Computed values

orthorhombic Ta4Nb4Pb in No. 44 by DFT (r2SCAN) -> volumetric mass density 12.82 g/cm³, mean NN distance 2.833 angstrom, avg. distance from Nb to its 14 NNs 3.086 angstrom, avg. distance from Ta to its 14 NNs 3.091 angstrom
rhombohedral Ba4Cd4P4Br3Cl in No. 160 by rev-vdW-DF2 -> volumetric mass density 4.775 g/cm³, mean NN distance 2.884 angstrom, a 8.855 angstrom, c 21.48 angstrom, avg. distance from Cl to its 3 NNs 3.056 angstrom, avg. distance from Br to its 3 NNs 3.216 angstrom
rhombohedral GaAl3As3Bi in No. 160 by hybrid DFT (HSE06) -> volumetric mass density 4.857 g/cm³, mean NN distance 2.512 angstrom, a 8.272 angstrom, c 10.12 angstrom, avg. distance from As to its 4 NNs 2.495 angstrom
V2PdNi in Cmmm by DFT (r2SCAN) -> volumetric mass density 8.703 g/cm³, mean NN distance 2.572 angstrom, avg. distance from Ni to its 12 NNs 2.623 angstrom
BaSrH2Br4 in Pm by DFT (r2SCAN) -> volumetric mass density 3.985 g/cm³, mean NN distance 2.478 angstrom, a 5.989 angstrom, b-axis length 4.862 angstrom, c 8.243 angstrom, conventional unit cell angle β 108.4 deg
orthorhombic MgZnPb6S6Se2 in No. 44 by hybrid DFT (HSE06) -> volumetric mass density 6.950 g/cm³, mean NN distance 2.751 angstrom, a 8.315 angstrom, b-axis length 8.353 angstrom, c 11.58 angstrom, avg. distance from Mg to its 6 NNs 2.782 angstrom
monoclinic CdAl4AsP3S in No. 6 by DFT (r2SCAN) -> volumetric mass density 3.211 g/cm³, mean NN distance 2.375 angstrom, a 6.806 angstrom, b-axis length 3.932 angstrom, c 16.40 angstrom, conventional unit cell angle β 97.93 deg
monoclinic YScSe2O6F2 in No. 6 by hybrid DFT (HSE06) -> volumetric mass density 3.784 g/cm³, mean NN distance 1.834 angstrom, a 4.266 angstrom, b-axis length 6.843 angstrom, c 6.423 angstrom, conventional unit cell angle β 94.85 deg
tetragonal NiAl2Ru2 in No. 83 by DFT (r2SCAN) -> volumetric mass density 8.185 g/cm³, mean NN distance 2.529 angstrom, a 6.548 angstrom, c 2.979 angstrom, avg. distance from Ni to its 14 NNs 2.716 angstrom
Nb8MnReMo2 in C2/m by DFT (r2SCAN) -> volumetric mass density 9.771 g/cm³, mean NN distance 2.735 angstrom, a 9.041 angstrom, b-axis length 9.040 angstrom, c 5.387 angstrom, conventional unit cell angle β 114.8 deg
SnGePt2O8 in Immm by DFT (r2SCAN) -> volumetric mass density 9.081 g/cm³, mean NN distance 1.945 angstrom, a 6.237 angstrom, b-axis length 6.421 angstrom, c 6.478 angstrom, avg. distance from Sn to its 6 NNs 2.036 angstrom
orthorhombic Sn6PbGeSi4 in No. 21 by DFT (r2SCAN) -> volumetric mass density 5.258 g/cm³, mean NN distance 2.641 angstrom, a 6.143 angstrom, b-axis length 18.48 angstrom, c 6.146 angstrom, avg. distance from Ge to its 4 NNs 2.650 angstrom